| crystal | space group | method | V/N [Å^3/atom] |
|---|---|---|---|
| Sr-Cd-Ga compound Sr4Cd3Ga | Pmm2 | r2SCAN+SOC | 34.1 |